{"formula": "InGaZnO4 (amorphous, low density, 4.75 g/cm³)", "case": "O atom (bonded to 1 In, 1 Ga and 1 Zn at 1.86 to 2.08 Å), defect-free quenched configuration #4", "xc": "r²SCAN", "remark": "such values missed their lab check; a learned potential made the glass", "C_Q(¹⁷O) [MHz]": 4.86, "EFG asymmetry parameter η": 0.40}